Calculated properties

Crystal; System; Theory; Remark; Result
bare 4H-SiC(11-20); etch step CH3F(g) → CH3 (on 1 Si) + F (on 1 Si) (CH3F breaking its C-F bond), 1.07 nm² supercell; rev-vdW-DF2//r2SCAN+rVV10; "not checked against measurements; its electronic state is in doubt"; ΔE_rxn (separated reactants → product) -2.81 eV
bond scission of adsorbed CHCHO that gives C2H2* and O* on platinum (111); -; optB88-vdW//rev-vdW-DF2; not checked against measurements; reaction energy with each species adsorbed separately 0.48 eV